Ba3Re2NiO9 [P63/mmc, no. 194] was studied in PBE+U, where its E_f equals -2.46 eV/atom. Within r²SCAN, InGa2SbAs2 [P3m1, no. 156] (remark: doubtful) is found to have a density of electronic states g(E) within roughly 0.2 eV on either side of the Fermi level of 0.013 states/eV per atom.